Calculated properties

rutile SnO2 in #136, Ca-for-Sn substitution (Ca_Sn), charge -1, spin 1/2, about Cs symmetry, nucleus: Sn with 6 O at 1.96 to 2.14 Å, 2.14 Å from the atom with the most spin / hybrid DFT (HSE06) (remark: the isotropic part lacks core polarization) / smallest-magnitude principal value of the ¹¹⁹Sn hyperfine tensor: 102 MHz / intermediate-magnitude principal value of the ¹¹⁹Sn hyperfine tensor: 109 MHz / A(¹¹⁹Sn) principal value (largest in magnitude): 123 MHz
post-reaction complex for the gas-phase ligand metathesis Ga(CH3)3 + SiF4 → Ga(CH3)2F + SiF3CH3, spin singlet / PBE0-D3(BJ)//ωB97X-D3(BJ) (remark: not checked against measurements) / H_rel (298 K, separated reactants as zero): -35.7 kJ mol⁻¹
Ta(NH2)I5* → Ta(NH2)I4* + I* on the N-terminated ε-TaN(10-11) surface / harmonic transition-state theory on RPBE//rev-vdW-DF2 (remark: no saddle, as the path falls straight to the products) / log10 of the rate constant of the forward reaction in s⁻¹ at 200 °C: 12.3 / log10 of the rate constant of the forward reaction in s⁻¹ at 300 °C: 12.3 / log10 of the rate constant of the forward reaction in s⁻¹ at 400 °C: 12.3 / log10 of the reverse rate constant in s⁻¹ at 300 °C, per site at unit coverages: -12.8
Co atom dissolved interstitially in amorphous Hf2Si2O5N2, charge state +1, EF at midgap, averaged over the lowest-energy site of each cell / DFT (r2SCAN) (remark: not checked against measurements; a learned potential made the glass) / solution energy with bulk cobalt as the reference state: 1.40 eV / incorporation energy relative to an isolated Co atom: -3.23 eV
amorphous GaZnO_x (Ga/Zn = 1/1), Zn atom (neighbours O at 1.87, 1.93, 1.97 and 2.10 Å; nearest metal Zn at 2.85 Å; 2.47 Å from the defect) at an O vacancy (charge +2; the missing O was bonded to 2 Ga and 2 Zn; nearest metals Ga at 2.2 Å, Zn at 2.4 Å, Zn at 2.5 Å, Ga at 2.6 Å and Ga at 3.2 Å) / HSE06 on r2SCAN geometries (remark: such values missed their lab check; a learned potential made the glass) / ⁶⁷Zn quadrupole coupling C_Q (eQV_zz/h): 24.2 MHz / quadrupolar asymmetry: 0.81
wurtzite AlN, C–S complex (C_N–S_N), charge +1, spin 1/2, about Cs symmetry, nucleus: Al with 3 N at 1.85 to 1.86 Å and 1 S at 2.21 Å, 3.15 Å from the atom with the most spin / PBEsol on HSE06 geometries / ²⁷Al CQ: 12.0 MHz / local spin population from Voronoi analysis: 0.001 electrons
amorphous InZnO_x (In/Zn = 1/3), O atom (bonded to 4 Zn; 3.38 Å from the defect) at an O vacancy with one H 3.4 Å away (charge -1; as H on metal; the missing O was bonded to 4 Zn; the metals nearest to the vacant site are In at 1.8 Å, Zn at 1.9 Å, Zn at 1.9 Å, Zn at 2.7 Å and Zn at 3.1 Å) / DFT (r2SCAN) (remark: such values missed their lab check; a learned potential made the glass; it may ionize in a larger cell; metals trap two of the electrons, and in HSE06 such forms are almost never as stable as charge +1) / ¹⁷O quadrupolar coupling constant C_Q: 2.67 MHz / quadrupolar asymmetry: 0.31
cubic Al1 Rh1 in #221, randomly distributed substitutional W on Rh sites, 6.1 defects per 100 lattice sites, i.e. 12% of the Rh sublattice / DFT (PBEsol) / calculated density: 8.66 g cm⁻³ / relative volume difference from the pristine crystal with the same number of sites (uncertain by 0.5 percentage points or more): 2.2 %
HfO2:Li (Pca2₁, 6.25% cation-site substitution, 4.69% of O sites vacant for charge balance), no applied stress, one quasirandom Hf30Li2O61 supercell, single-domain homogeneous reversal by way of the T phase (P4_2/nmc) / DFT (r2SCAN) (remark: not checked against measurements; the tetragonal structure is distorted) / polarization switching barrier: 22.3 meV per formula unit / ΔE between final and initial polarization states, E_final − E_initial, with dopants kept on their original sites: 6.4 meV per formula unit / half of the polarisation reversal 2P_s along the c-axis: 39.3 μC cm⁻²
Sc-doped stepped Ir(211) (one dopant atom on the Ir site 2.2 Å below the surface) / BEEF-vdW on rescaled rev-vdW-DF2 geometries (remark: the same calculation in rev-vdW-DF2 missed its lab check on pure metals) / Sc_Ir defect formation energy with chemical potentials from solid Sc and solid Ir: -2.53 eV / segregation energy relative to the equivalent site 4.6 Å below the surface (negative if this site is favored): -0.59 eV
HfZrO4 in Pc, C on O's site next to Sr on Hf's site, polar orthorhombic phase, Hf and Zr in alternate (001) planes, charge -2, on the O site with 2 Hf at 2.12 to 2.24 Å and 2 Zr at 2.15 to 2.26 Å, atom: Hf with 6 O at 2.03 to 2.27 Å and 1 C at 2.11 Å, 2.1 Å from the defect / r2SCAN ΔSCF (remark: such values missed their lab check, which had only other elements; the frozen core may make Hf's shifts 10 to 20% too large) / change in hafnium 4f binding energy from its perfect-crystal value: -1.21 eV / Hf 4f BE shift due to initial-state effects, relative to the perfect lattice: -0.96 eV / final-state contribution to the Hf 4f core-level shift relative to the perfect crystal: -0.25 eV
polar orthorhombic (Pca21) Hf0.5Zr0.5O2 with Be on 3.12% of the cation sites and compensating vacancies on 1.56% of the O sites, (001) film at +2% biaxial strain, one quasi-random Zr16Hf15BeO63 cell, uniform polarization reversal with the polar and spacer layers swapping roles / HSE06 on r2SCAN+rVV10 geometries (remark: not checked against measurements; the path passes a structure below both polar states) / polarization switching barrier: 18.8 meV per formula unit
a single Pt adatom at an A step (with a square microfacet) of Zr(0001) / transition-state theory on RPBE with PBEsol's prefactor (remark: the same calculation in r2SCAN+rVV10 missed its lab check on barriers; the program warned about an electronic state; the slab's magnetism may be an artefact; the prefactor is assumed, and may be tenfold off) / step-edge exchange rate per path for adatom descent at 25 °C: 7200 s⁻¹ / step-edge exchange rate per path for adatom descent at 100 °C: 370000 s⁻¹ / step-edge exchange rate per path for adatom descent at 250 °C: 3.2e+07 s⁻¹ / step-edge exchange rate per path for adatom descent at 400 °C: 3.8e+08 s⁻¹
oxidation of SiH2(NH2)-H at its Si-H bond by HO2⁻ in aqueous solution (cluster model of H-rich nitride or polysilazane), 1 M etchant, +3 explicit H2O, multi-step oxidation / r2SCAN-D4/SMD//B3LYP-D4 (remark: this method missed its lab check; no saddle was found, so a constrained structure stands in for it) / ΔG_TS1 relative to the sum of the isolated reactants (Si–O bond making, T = 25 °C): 25.6 kJ mol⁻¹
4H-SiC in #186, P-for-C substitution neighboring a vanadium-for-Si substitution, 4H polytype, charge +2, C3v symmetry, atom: the defect's P, with 3 Si and 1 V as neighbours / HSE06 at r2SCAN's lattice / ωE (stiffest axis, all other atoms clamped): 445 cm⁻¹
aqueous oxidation of the Si-Si bond of SiH-Si at a corner of a ten-atom cage cut from silicon and capped with H, as on a (111) face (a cluster model of silicon) by H2O2 with F⁻, 3 additional explicit water molecules, 1 M preassociated etchant, stepwise oxidation / r2SCAN-D4/SMD//B3LYP-D4 (remark: this method missed its lab check) / Gibbs free energy of the reactant complex relative to the separated reactants at 25 °C: 27.4 kJ mol⁻¹ / Gibbs free energy of the first transition state (Si-O bond formation and 2 H transfers) relative to the separated reactants at 25 °C: 73.1 kJ mol⁻¹ / ΔG(INT) vs. separated reactants (bond intact, 25 °C): 63.9 kJ mol⁻¹ / ΔG‡ of TS2 measured from the separated reactants at 25 °C (Si–O formation with Si–Si and O–O scission and 4 H transfers): 63.9 kJ mol⁻¹ / Gibbs free energy change from the separated reactants to the product complex at 25 °C: -420.6 kJ mol⁻¹
amorphous InGaO_x (In/Ga = 1/1), Ga atom (bonded to 4 O; 2.62 Å from the defect) at an O vacancy with one H 2.5 Å away (charge -1; as H on metal; the missing O was bonded to 3 In; the metals nearest to the vacant site are In at 1.6 Å, In at 1.9 Å, In at 2.2 Å, Ga at 3.2 Å and In at 3.5 Å) / DFT (r2SCAN) (remark: such values missed their lab check; a learned potential made the glass; metals trap two of the electrons, and in HSE06 such forms are almost never as stable as charge +1) / ⁷¹Ga quadrupolar coupling constant C_Q: 19.7 MHz / quadrupolar asymmetry: 0.81
Mo(110), with half a layer of O in threefold hollows (2×1), N atom (in C6H14N; bonded to 2 C, and to 2 Mo of the surface) of the adsorbed product of the step SiH3(NiPr2) → SiH3* + NiPr2*, coverage 0.89 per nm² / RPBE ΔSCF on r2SCAN+rVV10 geometries (remark: its lab check passed, but had no case like this; the product may have lower forms) / BE(N 1s) relative to the Fermi edge with single-line experimental calibration: 397.81 eV
β-Si3N4(0001) functionalized with NH2 at 6.0/nm² and NH at 6.0/nm², band of the Si-N stretch of NH2 bonded to Si (mixed with the motion of the slab's own bonds; 6 modes per cell) at the reacting site after the step N-H* + MoF6 → N-MoF5* + HF, simulation cell of 1.5 nm² / rev-vdW-DF2 (remark: not checked against measurements; other bonds also changed, which the equation doesn't show; the product may have lower forms) / IR band intensity per simulation cell (electric field along the surface normal): 69 km/mol
the aqueous cleavage of the Ge-O bond of GeF3-OSi(OH)3 (a cluster model of a silicate of Ge) by OH⁻, 3 further explicit waters, etchant at 1 mol/L, associative path / ωB97M-V/SMD//B3LYP-D4 (remark: this method missed its lab check; no saddle was found, so a constrained structure stands in for it) / ΔG_TS1 relative to the sum of the isolated reactants (Ge–O bond making, T = 25 °C): -20.4 kJ mol⁻¹
interstitial O near the interface of Al2O3 on GaN(0001), 2.9 Å into the amorphous Al2O3 from interface 2, the N face, (000-1), of GaN against Al2O3, bonded to 2 Al + 1 O at charge 0, bonded to 4 Al at charge -2 / hybrid DFT (HSE06) (remark: one site in one model; its depth differs with its charge; this method missed its lab check) / ε(0/-2) − E_VBM, GaN: 1.02 eV / distance below the GaN CBM of the Fermi level at which charge states 0 and -2 have equal formation energy: 2.19 eV / Fermi level above the amorphous Al2O3 VBM at which charge states 0 and -2 have equal formation energy: 2.15 eV / trap depth below the conduction band of amorphous Al2O3, 0/-2 transition: 3.29 eV
amorphous InGaZnO_x (In/Ga/Zn molar ratio 2/1/3), In atom (neighbours O at 2.10, 2.13, 2.15, 2.17 and 2.21 Å; nearest metal In at 3.20 Å; 4.49 Å from the defect) at an O vacancy with one H 2.9 Å away (charge 0; as H on metal; the missing O was bonded to 3 In; the metals nearest to the vacant site are In at 2.1 Å, In at 2.5 Å, In at 2.6 Å, Ga at 2.7 Å and Ga at 3.1 Å) / HSE06 on r2SCAN geometries (remark: not checked against measurements; a learned potential made the glass; the structure isn't a minimum in HSE06; it may ionize in a larger cell; this method's Ga and In couplings were 30 to 70% too small in two measured radicals; the isotropic part lacks core polarization; this form is never the stable one in HSE06) / isotropic hyperfine parameter a for In-115: 137 MHz / principal ¹¹⁵In hyperfine coupling constant of least magnitude: 136 MHz / principal value of A(¹¹⁵In) with the second-largest magnitude: 137 MHz / largest-magnitude principal value of the ¹¹⁵In hyperfine tensor: 139 MHz
Zr–O bond cleavage in Zr(OH)3-OZr(OH)3 (a cluster model of ZrO2) by HF in aqueous solution, with 6 more explicit water molecules and 1 mol dm⁻³ etchant, entering group attaches to the metal first, not the most favourable route found / ωB97M-V/SMD//B3LYP-D4 (remark: this method missed its lab check; the vibrations don't confirm a saddle; the metal has fewer neighbors than in many solids, so may react far more easily than its film; the metal may hold too few waters; ωB97M-V's barriers on metals are below measured ones; forms with a further bridge, which can be much lower, were left out) / Gibbs energy of activation at 25 °C taken as the largest increase from the reactants or any preceding minimum: 46.4 kJ mol⁻¹
amorphous InGaZnO4 with 6.9 OH groups per square nanometer, reaction O-SnBr3* + H2O → O-SnBr2(OH)* + HBr (co-reactant's ligand exchange; following O-H* + SnBr4 → O-SnBr3* + HBr; the grafted Sn is bonded to three O of the surface), surface supercell of 1.16 nm² / transition-state theory on r2SCAN+rVV10 (remark: this method missed its lab check on barriers; a lower path may exist; one patch of a glass that a learned potential made; other bonds change too; the barrier may be largely the molecule's release from another site; the products lie above the transition state; the saddle may be that of another motion) / log10 of the rate in s⁻¹ per unoccupied site for gas-phase reactant at 1 Torr crossing the barrier at 300 °C: -0.7 / log10 of the rate in s⁻¹ per unoccupied site for gas-phase reactant at 1 Torr crossing the barrier at 400 °C: -0.2 / log10(k/s⁻¹) from the adsorbed state at 100 °C: -6.5 / log10(k/s⁻¹) from the adsorbed state at 200 °C: -2.3 / log10(k/s⁻¹) from the adsorbed state at 300 °C: 0.5 / log10(k/s⁻¹) from the adsorbed state at 400 °C: 2.5